Calculated properties

Crystal	Symmetry	Theory	Imaginary part of the dielectric constant due to interband transitions at 0.5 eV	Imaginary part of the dielectric constant due to interband transitions at 0.75 eV	Imaginary part of the dielectric constant due to interband transitions at 1 eV	Imaginary part of the dielectric constant due to interband transitions at 1.25 eV	Imaginary part of the dielectric constant due to interband transitions at 1.5 eV	Imaginary part of the dielectric constant due to interband transitions at 2 eV
Ti3SiC	Pnma	r2SCAN meta-GGA	51	34	24	19	17	16